Task: estimate the DFT-HSE06 result for Se2TeZn3 in Imm2, no. 44 (biaxial ε∥ = -3%, (001) plane).
Answer: theoretical minimum direct energy gap 2.031 eV

Q: What does DFT-HSE06 give for GeO8Ti3 in P-4m2, no. 115 (at the lattice parameters of Sn3GeO8)?
A: The theoretical minimum direct energy gap is 3.575 eV.

Task: estimate the r²SCAN+D3(BJ) result for BrClILa in R3m, no. 160.
Answer: theoretical minimum direct energy gap 2.780 eV

Q: What does mBJ give for K3Ta2BiO9 in P-3m1 (+2.25% biaxial strain in the (0001) plane, other dimensions held)?
A: The theoretical minimum direct energy gap is 2.297 eV.